Calculated properties

With r²SCAN on r²SCAN+rVV10 geometries, we obtain for a surface Hf atom (bonded to 5 O and N, and to N of the adsorbate; 1.2 Å below the adsorbate-free surface's top heavy atom) beside intact adsorbed NH3 on aminated m-HfO2(001) with 3.8 bridging NH2/nm² and 3.8 bridging OH/nm² (adsorbed at a surface density of 0.95 × 10¹⁴ per cm²) (remark: the surface is metastable, as it has a lower form) a Bader charge on Hf in the ground state of 2.60 e and a Bader atomic charge q(Hf) in the core-hole final state, hole charge counted of 2.73 e.